{"formula": "BaPd2As2", "sg": "P4/mmm", "case": "(103) surface", "xc": "DFT-r2SCAN", "surface energy per unit area [J m⁻²]": 0.75}
{"formula": "Lu2UO6", "sg": "P2/c", "case": "(21-1) surface", "xc": "DFT-r2SCAN", "ionization potential (IP) [eV]": 6.43}
{"formula": "SrZrSe3", "sg": "Pnma", "xc": "r2SCAN+rVV10", "volume [Å³/atom]": 25.8}
{"formula": "Co8AlO4(PO4)3F4", "sg": "P1", "xc": "r2SCAN+U", "net magnetization [μB/atom]": 0.00}